Simulation summary

compound; space group; case; method; remark; formation energy [eV]
Al6 N8 Si1 Zn1; Pm; neutral Al interstitial, 32 atoms per supercell, pure elements as reference; LDA; doubtful: it includes the strain energy of another functional's geometry; 6.4
tungsten tetraboride; Immm; neutral vacancy on the B sublattice, 40-atom supercell, W-rich conditions; r²SCAN; -; 2.2